Calculated properties

* Ag2HgSiTeSe3 in Cm, (111) surface: r2SCAN+rVV10 surface energy γ 0.38 J m-2